Simulation summary

* zinc-blende gallium(III) arsenide (space group F-43m), Li interstitial defect (Li_i), charge state +1, free-carrier scattering neglected, defect concentration 1 × 10²⁰ cm⁻³: r2SCAN + T-matrix and Boltzmann transport (remark: this method missed its lab check on dopants that give free carriers; the defect's scattering is probably a little low) drop in κ_lat at room temperature 16 %, increase in inverse thermal conductivity at room temperature 4.6 m K/kW
* the aqueous cleavage of the Ge-O bond of GeF3-OSiH3 (a cluster model of SiGe's oxide) by H3PO4, 3 further explicit waters, etchant at 1 mol/L, associative path: PBE0-D3(BJ)/SMD//B3LYP-D4 (remark: this method missed its lab check; in ωB97M-V/SMD it lies below a neighboring minimum, so is no barrier from that side) free energy of the third activated complex (H transfer) relative to the sum of the individual reactant free energies at 25 °C -39.9 kJ mol⁻¹